formula, symmetry, case, theory, typical nearest-neighbour Ti–Ti separation [angstrom], typical nearest-neighbor distance from Ti to Al [angstrom], typical nearest-neighbor distance from Ti to Ni [angstrom], typical nearest-neighbour Al–Al separation [angstrom], typical nearest-neighbor distance from Al to Ni [angstrom], typical nearest-neighbour Ni–Ni separation [angstrom]
Al1 Ni1, "Pm3̄m, no. 221", "random distribution of Ti on the Al sublattice, 2.8 defects per 100 lattice sites, i.e. 6% of the Al sublattice", GGA-PBEsol, 4.49, 2.86, 2.48, 2.85, 2.47, 2.85